MeOH adsorbed on TiN(111), with a full layer of F in the places of the next N, molecular adsorption, coverage 1.08 nm⁻² / r2SCAN+rVV10 (remark: an idealized termination) / nearest nonbonded approach of adsorbate O to surface Ti 3.37 Å / largest change in d(C–O) from the free to the adsorbed molecule 0.002 Å / largest change in d(O–H) from the free to the adsorbed molecule 0.001 Å / largest change in d(C–H) from the free to the adsorbed molecule 0.001 Å